Computed values

Calculations on Lu2HfTi3Ga3N3 [Cm, monoclinic] (substrate: AlN(0001)) with r2SCAN meta-GGA yield a strain at the best simple match to AlN(0001) of 1.8 % and a smallest cell that fits AlN(0001) within 2% of 25 Å².